compound	symmetry	system	theory	result
CsAgPtF6	P312	-	PBEsol	cell volume per atom 20.7 A^3/atom
trigonal Co₃Mn₂Sn	P3̄m1, trigonal	-	r²SCAN	DOS near EF (about ±0.2 eV) 0.514 states/eV per atom; spin polarization ratio near the Fermi energy 17.33 %; largest local spin magnetic moment μ_spin 3.309 Bohr magnetons
Ba2Mg4GaSn3	P-4m2	-	optB88-vdW	DOS near EF (about ±0.2 eV) 0.379 states/eV per atom
tetragonal Bi₂OSeSr₅	P4/mmm, tetragonal	-	r²SCAN	orientationally averaged effective hole mass (harmonic average) 0.224 mₑ; Voigt–Reuss–Hill shear modulus 27.62 GPa; VRH-averaged elastic modulus E 67.73 GPa; elastic tensor component C11 83.97 GPa; elastic tensor component C12 18.91 GPa
tetragonal OsPdSc₂	P4/mmm, tetragonal	with the lattice vectors of Sc₂OsNi	r²SCAN	DOS near EF (about ±0.2 eV) 0.258 states/eV per atom; Voigt–Reuss–Hill shear modulus 78.87 GPa; VRH-averaged elastic modulus E 207.5 GPa; elastic tensor component C11 305.2 GPa; elastic tensor component C12 132.7 GPa; elastic tensor component C13 130.4 GPa
tetragonal CoFe₃Ni₄	I4/mmm, tetragonal	with the lattice vectors of CoPt₄Fe₃	PBEsol+DMFT	long-time d-shell moment in the paramagnet (maximum over sites) 2.750 Bohr magnetons; maximum instantaneous local moment of a d shell 2.901 Bohr magnetons
layered perovskite K₂O₇SrTa₂	-	ε_[110] = -3%, uniaxial	PBEsol	average electron effective mass 0.42 mₑ
cubic MoTa	Fd3̄m, cubic	-	rev-vdW-DF2	cell volume per atom 16.7 A^3/atom
C2F6Hg2O6Se2	P-1	at 1.5 GPa	HSE06+D3	cell volume per atom 14.8 A^3/atom
triclinic NiO₇S₂	P1̄, triclinic	-	HSE06	calculated bandgap 5.59 eV
orthorhombic AsGa₄NP₂	Pmm2, orthorhombic	-	GFN1-xTB (tight binding)	cell volume per atom 20.2 A^3/atom
WTi2Si2C5	R3m	-	LDA	calculated bandgap 0.00 eV